Task: estimate the r²SCAN result for an O atom (bonded to 2 Ga and 1 Zn; to 1 In, 1 Ga and 2 Zn without the defect; 1.58 Å from the defect) at an O vacancy (charge +2; the missing O was bonded to 2 Ga and 1 Zn; nearest metals Ga at 1.7 Å, Zn at 1.9 Å, Ga at 1.9 Å, Zn at 3.3 Å and In at 3.3 Å) in In-Ga-Zn oxide (amorphous, 1:1:2 metal atomic ratio) (remark: such values missed their lab check; a learned potential made the glass; the structure isn't a minimum in HSE06; includes a lasting rearrangement of the glass).
Answer: ¹⁷O quadrupole coupling C_Q (eQV_zz/h) 4.58 MHz and quadrupole asymmetry parameter η 0.16

Q: What does r²SCAN give for an O atom (bonded to 3 In and 1 Ga; 3.70 Å from the defect) at interstitial H (charge +1; as a hydroxyl; nearest metals Ga at 2.4 Å, Ga at 2.5 Å, In at 2.5 Å, In at 2.6 Å and Ga at 3.1 Å) in non-crystalline In-Ga oxide of metal composition In:Ga = 1:1 (remark: such values missed their lab check; a learned potential made the glass)?
A: The ¹⁷O quadrupole coupling C_Q (eQV_zz/h) is 1.93 MHz and the quadrupole asymmetry parameter η is 0.64.

Task: estimate the LAK on r²SCAN geometries result for an O atom (bonded to 3 In and 1 Ga; 3.97 Å from the defect) at an O vacancy (charge 0; the missing O was bonded to 3 In and 1 Ga; nearest metals In at 2.0 Å, Ga at 2.0 Å, In at 2.2 Å, In at 2.5 Å and Zn at 3.5 Å) in underdense amorphous InGaZnO4 of density 4.75 g/cm³ (remark: such values missed their lab check; a learned potential made the glass).
Answer: ¹⁷O quadrupole coupling C_Q (eQV_zz/h) 1.80 MHz

Q: What does HSE06 on r²SCAN geometries give for an O atom (bonded to 4 In; 3.07 Å from the defect) at interstitial H (charge -1; as a hydroxyl; nearest metals In at 2.2 Å, Zn at 2.4 Å, Zn at 2.5 Å, In at 2.5 Å and In at 2.9 Å) in amorphous In-Ga-Zn oxide (In:Ga:Zn = 5:1:6) (remark: such values missed their lab check; a learned potential made the glass; metals trap two of the electrons, and in HSE06 such forms are almost never as stable as charge +1; includes a lasting rearrangement of the glass)?
A: The ¹⁷O quadrupole coupling C_Q (eQV_zz/h) is 2.33 MHz.

Task: estimate the LAK on r²SCAN geometries result for an O atom (bonded to 2 In and 1 Ga; 2.98 Å from the defect) at an O vacancy holding one H (charge +1; as H on metal; the missing O was bonded to 2 In and 1 Ga; nearest metals In at 1.9 Å, In at 2.1 Å, Ga at 2.6 Å, Ga at 3.1 Å and Ga at 3.3 Å) in non-crystalline In-Ga oxide of metal composition In:Ga = 2:1 (remark: such values missed their lab check; a learned potential made the glass).
Answer: ¹⁷O quadrupole coupling C_Q (eQV_zz/h) 4.58 MHz

Task: estimate the r²SCAN result for an O atom (bonded to 2 In and 1 Ga at 1.88 to 2.22 Å) in In-Ga-Zn oxide (amorphous, 4:2:3 metal atomic ratio) (defect-free, quenched sample 5) (remark: such values missed their lab check; a learned potential made the glass).
Answer: ¹⁷O quadrupole coupling C_Q (eQV_zz/h) 5.18 MHz and quadrupole asymmetry parameter η 0.23

Task: estimate the r²SCAN result for an O atom (bonded to 3 In and 1 Zn at 2.02 to 2.26 Å) (the highest in coupling of 3 such) in In-Ga-Zn oxide (amorphous, 3:1:2 metal atomic ratio) (defect-free, quenched sample 4) (remark: such values missed their lab check; a learned potential made the glass).
Answer: ¹⁷O quadrupole coupling C_Q (eQV_zz/h) 3.79 MHz and quadrupole asymmetry parameter η 0.16

Q: What does LAK on r²SCAN geometries give for an O atom (bonded to 3 Ga; 2.70 Å from the defect) at an O vacancy holding two H (charge 0; as two H on metals; the missing O was bonded to 4 Ga; nearest metals Ga at 1.8 Å, Ga at 2.1 Å, Ga at 2.2 Å, Ga at 2.3 Å and Ga at 3.2 Å) in Ga2O3 in the amorphous state (remark: such values missed their lab check; a learned potential made the glass)?
A: The ¹⁷O quadrupole coupling C_Q (eQV_zz/h) is 5.55 MHz.

Q: What does r²SCAN with semicore states give for an O atom (bonded to 1 In, 1 Ga and 1 Zn at 1.83 to 2.13 Å) in amorphous In-Ga-Zn oxide (In:Ga:Zn = 1:3:2) (defect-free, quenched sample 7) (remark: such values missed their lab check; a learned potential made the glass)?
A: The ¹⁷O quadrupole coupling C_Q (eQV_zz/h) is 4.75 MHz.

Task: estimate the r²SCAN result for an O atom (bonded to 2 Ga and 1 Zn; 3.72 Å from the defect) at an O vacancy holding two H (charge +2; as one H on metal and a hydroxyl; the missing O was bonded to 2 In, 1 Ga and 1 Zn; nearest metals Zn at 2.0 Å, Ga at 2.1 Å, In at 2.5 Å, In at 2.9 Å and Ga at 3.2 Å) in In-Ga-Zn oxide (amorphous, 1:2:1 metal atomic ratio) (remark: such values missed their lab check; a learned potential made the glass).
Answer: ¹⁷O quadrupole coupling C_Q (eQV_zz/h) 5.49 MHz and quadrupole asymmetry parameter η 0.52

Task: estimate the HSE06 on r²SCAN geometries result for an O atom (bonded to 2 In and 1 Zn; to 2 In and 2 Zn without the defect; 3.34 Å from the defect) at an O vacancy holding two H (charge 0; as two H on metals; the missing O was bonded to 4 In; nearest metals In at 1.9 Å, In at 2.4 Å, In at 2.6 Å, In at 3.5 Å and In at 3.6 Å) in amorphous In-Ga-Zn oxide (In:Ga:Zn = 2:1:1) (remark: such values missed their lab check; a learned potential made the glass; includes a lasting rearrangement of the glass).
Answer: ¹⁷O quadrupole coupling C_Q (eQV_zz/h) 4.79 MHz

Q: What does r²SCAN with semicore states give for an O atom (bonded to 2 In and 2 Zn at 1.94 to 2.26 Å) (the lower in coupling of 2 such) in In-Ga-Zn oxide (amorphous, 2:1:2 metal atomic ratio) (defect-free, quenched sample 1) (remark: such values missed their lab check; a learned potential made the glass; the sign means little, as η is near 1)?
A: The ¹⁷O quadrupole coupling C_Q (eQV_zz/h) is -1.98 MHz.

Q: What does LAK on r²SCAN geometries give for an O atom (bonded to 3 In and 1 Zn at 2.06 to 2.29 Å) in amorphous In-Ga-Zn oxide (In:Ga:Zn = 2:2:1) (defect-free, quenched sample 3) (remark: such values missed their lab check; a learned potential made the glass)?
A: The ¹⁷O quadrupole coupling C_Q (eQV_zz/h) is 1.95 MHz.

Q: What does HSE06 on r²SCAN geometries give for an O atom (bonded to 3 In and 1 Ga; 2.93 Å from the defect) at an O vacancy holding one H (charge +1; as H on metal; the missing O was bonded to 3 In and 1 Zn; nearest metals In at 2.0 Å, In at 2.2 Å, Zn at 2.3 Å, In at 2.4 Å and Zn at 3.2 Å) in In-Ga-Zn oxide (amorphous, 4:1:1 metal atomic ratio) (remark: such values missed their lab check; a learned potential made the glass)?
A: The ¹⁷O quadrupole coupling C_Q (eQV_zz/h) is -3.10 MHz.

Task: estimate the LAK on r²SCAN geometries result for an O atom (bonded to 1 Ga and 3 Zn; 2.75 Å from the defect) at an O vacancy holding one H (charge -1; as H on metal; the missing O was bonded to 1 Ga and 3 Zn; nearest metals Ga at 1.5 Å, Zn at 1.7 Å, Zn at 1.8 Å, Zn at 2.0 Å and Ga at 3.3 Å) in amorphous Ga-Zn oxide (Ga:Zn = 1:1) (remark: such values missed their lab check; a learned potential made the glass; metals trap two of the electrons, and in HSE06 such forms are almost never as stable as charge +1).
Answer: ¹⁷O quadrupole coupling C_Q (eQV_zz/h) 2.07 MHz

Q: What does LAK on r²SCAN geometries give for an O atom (bonded to 2 In and 2 Zn at 2.00 to 2.29 Å) in non-crystalline In-Zn oxide of metal composition In:Zn = 1:3 (defect-free, quenched sample 3) (remark: such values missed their lab check; a learned potential made the glass)?
A: The ¹⁷O quadrupole coupling C_Q (eQV_zz/h) is 1.61 MHz.

Task: estimate the HSE06 on r²SCAN geometries result for an O atom (neighbours Ga at 1.85 Å (which has 3 O), Zn at 1.99 Å (4 O), In at 2.17 Å (5 O); 2.41 Å from the defect) at an O vacancy (charge 0; the missing O was bonded to 1 In, 2 Ga and 1 Zn; nearest metals Ga at 1.7 Å, Ga at 1.7 Å, Zn at 1.8 Å, In at 2.7 Å and Ga at 3.2 Å) in In-Ga-Zn oxide (amorphous, 1:3:6 metal atomic ratio) (remark: such values missed their lab check; a learned potential made the glass).
Answer: ¹⁷O quadrupole coupling C_Q (eQV_zz/h) 4.77 MHz and quadrupole asymmetry parameter η 0.69

Q: What does r²SCAN give for an O atom (bonded to 3 In and 1 Ga at 1.95 to 2.37 Å) in In-Ga-Zn oxide (amorphous, 3:2:1 metal atomic ratio) (defect-free, quenched sample 1) (remark: such values missed their lab check; a learned potential made the glass)?
A: The ¹⁷O quadrupole coupling C_Q (eQV_zz/h) is 2.16 MHz and the quadrupole asymmetry parameter η is 0.78.

Task: estimate the LAK on r²SCAN geometries result for an O atom (bonded to 1 Ga and 3 Zn; 3.28 Å from the defect) at an O vacancy (charge 0; the missing O was bonded to 1 Ga and 2 Zn; nearest metals Ga at 1.6 Å, Zn at 1.7 Å, Zn at 1.8 Å, In at 3.0 Å and Ga at 3.4 Å) in In-Ga-Zn oxide (amorphous, 5:1:3 metal atomic ratio) (remark: such values missed their lab check; a learned potential made the glass).
Answer: ¹⁷O quadrupole coupling C_Q (eQV_zz/h) -1.54 MHz

Q: What does LAK on r²SCAN geometries give for an O atom (neighbours Ga at 1.85 Å (which has 3 O), Ga at 1.90 Å (4 O), In at 2.14 Å (5 O); 2.93 Å from the defect) at an O vacancy holding one H (charge -1; as H on metal; the missing O was bonded to 1 Ga and 3 Zn; nearest metals Ga at 1.7 Å, Zn at 2.0 Å, Zn at 2.5 Å, Zn at 2.6 Å and Zn at 3.3 Å) in amorphous In-Ga-Zn oxide (In:Ga:Zn = 1:1:4) (remark: such values missed their lab check; a learned potential made the glass; it may ionize in a larger cell; metals trap two of the electrons, and in HSE06 such forms are almost never as stable as charge +1; includes a lasting rearrangement of the glass)?
A: The ¹⁷O quadrupole coupling C_Q (eQV_zz/h) is 4.73 MHz and the quadrupole asymmetry parameter η is 0.36.

Q: What does HSE06 on r²SCAN geometries give for an O atom (bonded to 1 Ga and 3 Zn; 2.80 Å from the defect) at an O vacancy holding two H (charge 0; as two H on metals; the missing O was bonded to 4 Zn; nearest metals Zn at 1.7 Å, Zn at 1.8 Å, Zn at 2.8 Å, Zn at 2.9 Å and Zn at 3.7 Å) in non-crystalline Ga-Zn oxide of metal composition Ga:Zn = 1:5 (remark: such values missed their lab check; a learned potential made the glass)?
A: The ¹⁷O quadrupole coupling C_Q (eQV_zz/h) is 2.48 MHz.

Q: What does HSE06 on r²SCAN geometries give for an O atom (bonded to 2 In and 1 Zn; 3.14 Å from the defect) at an O vacancy holding two H (charge 0; as two H on metals; the missing O was bonded to 4 In; nearest metals In at 2.1 Å, In at 2.2 Å, In at 2.2 Å, In at 2.3 Å and Zn at 3.5 Å) in non-crystalline In-Zn oxide of metal composition In:Zn = 1:1 (remark: such values missed their lab check; a learned potential made the glass)?
A: The ¹⁷O quadrupole coupling C_Q (eQV_zz/h) is 3.78 MHz.